Calculated properties

Q: What does HISS give for rhombohedral Mo2GeSn in R-3m, No. 166?
A: The electronic DOS in a window of about ±0.2 eV centered on the Fermi energy is 0.614 states/eV per atom.

Q: What does PBEsol+SOC give for cubic LaYRu4 in F-43m, No. 216?
A: The electronic DOS in a window of about ±0.2 eV centered on the Fermi energy is 1.258 states/eV per atom.

Task: estimate the MS2 result for hexagonal Ti2Al in P6_3/mmc, No. 194.
Answer: electronic DOS in a window of about ±0.2 eV centered on the Fermi energy 1.037 states/eV per atom

Task: estimate the LDA (VWN) result for tetragonal InSc3Ag2 in P4/mmm, No. 123.
Answer: electronic DOS in a window of about ±0.2 eV centered on the Fermi energy 0.932 states/eV per atom

Q: What does DFT-PBEsol give for hexagonal Hf2InN in P6_3/mmc, No. 194?
A: The electronic DOS in a window of about ±0.2 eV centered on the Fermi energy is 0.354 states/eV per atom, the Voigt–Reuss–Hill shear modulus is 96.71 GPa, the modulus of elasticity (Hill average) is 240.8 GPa, the c11 is 286.6 GPa, the c12 is 80.69 GPa and the c13 is 106.7 GPa.

Task: estimate the DFT (LDA) result for rhombohedral Mn3ZnS2Te2 in R3m, No. 160 (remark: not the ground state).
Answer: electronic DOS in a window of about ±0.2 eV centered on the Fermi energy 0.365 states/eV per atom, spin polarization near E_F -82.80 % and maximum local spin moment 4.820 μ_B

Q: What does vdW-DF-cx give for L12 Fe3Ga in Pm-3m, No. 221 (+1.5% shear strain between [001] and [110])?
A: The electronic DOS in a window of about ±0.2 eV centered on the Fermi energy is 0.568 states/eV per atom, the average v_F is 2.666 10⁵ m/s, the spin polarization near E_F is -5.83 %, the maximum local spin moment is 2.305 μ_B, the strain energy E_s is 1.073 meV/atom and the shear stress is 1.976 GPa.
Experiment gives unstrained Fe3Ga (Fm-3m) an ordered moment of 2.18 μB (for Fe, 298 K, site D).

Q: What does DFT-PBEsol give for CaAl2La in Fm-3m?
A: The electronic DOS in a window of about ±0.2 eV centered on the Fermi energy is 0.727 states/eV per atom, the average v_F is 4.400 10⁵ m/s, the Voigt–Reuss–Hill shear modulus is 32.01 GPa, the modulus of elasticity (Hill average) is 78.41 GPa, the c11 is 66.81 GPa and the c12 is 37.80 GPa.

Q: What does DFT-HSE06 give for cubic V3Al in Pm-3n, No. 223 (-0.75% uniaxial strain along [110])?
A: The electronic DOS in a window of about ±0.2 eV centered on the Fermi energy is 0.502 states/eV per atom, the spin polarization near E_F is -58.81 % and the maximum local spin moment is 1.045 μ_B.

Q: What does DFT-HSE06 give for monoclinic Ti2CuAl3 in Pm, No. 6?
A: The electronic DOS in a window of about ±0.2 eV centered on the Fermi energy is 0.331 states/eV per atom.

Task: estimate the DFT-HSE06 result for α-tin (+6.75% shear strain between [110] and [001]).
Answer: electronic DOS in a window of about ±0.2 eV centered on the Fermi energy 0.042 states/eV per atom

Q: What does DFT-r2SCAN give for CoNi5 in Cmmm?
A: The electronic DOS in a window of about ±0.2 eV centered on the Fermi energy is 1.031 states/eV per atom, the spin polarization near E_F is -72.56 % and the maximum local spin moment is 1.988 μ_B.

Task: estimate the LAK result for cubic In4SbAs3 in Pm-3m, No. 221.
Answer: electronic DOS in a window of about ±0.2 eV centered on the Fermi energy 0.609 states/eV per atom

Q: What does DFT-HSE06 give for trigonal Zr6Sn2O in P-3m1, No. 164?
A: The electronic DOS in a window of about ±0.2 eV centered on the Fermi energy is 0.593 states/eV per atom.

Q: What does MS1 give for tetragonal SrPd2SiAs in I4mm, No. 107?
A: The electronic DOS in a window of about ±0.2 eV centered on the Fermi energy is 0.459 states/eV per atom.

Task: estimate the SCAN result for tetragonal TaAu3 in P4/mmm, No. 123.
Answer: electronic DOS in a window of about ±0.2 eV centered on the Fermi energy 0.483 states/eV per atom and average v_F 7.235 10⁵ m/s